First-principles data

At the HSE06 ΔSCF on r2SCAN geometries level, the Ca-Be pair (Ca_Ga–Be_Ga) in beta-Ga2O3 (C2/m, monoclinic) (charge 0, on the Ga site with 4 O at 1.84 to 1.87 Å and the Ga site with 6 O at 1.94 to 2.08 Å, atom: Ca with 6 O at 2.15 to 2.43 Å, part of the defect) (remark: such values missed their lab check, which had only other elements) shows a Ca 2p core-level shift with respect to Ca_Ga in the -1 charge state of 1.11 eV.

At the HSE06 ΔSCF on r2SCAN geometries level, the vacancy-Ca pair (V_O–Ca_Y) in cubic Y2O3 (charge -1, on the Y site with 6 O at 2.28 Å, atom: Ca with 5 O at 2.33 to 2.37 Å, part of the defect) (remark: such values missed their lab check, which had only other elements) shows a Ca 2p core-level shift with respect to Ca_Y in the -1 charge state of -0.48 eV.

According to PBEsol ΔSCF on r2SCAN geometries, La on Ca's site next to interstitial F in CaF2 (Fm-3m) (charge 0, atom: Ca with 9 F at 2.34 to 2.67 Å, 2.7 Å from the defect) (remark: such values missed their lab check, which had only other elements) has a Ca 2p core-level shift relative to the perfect crystal of 0.13 eV.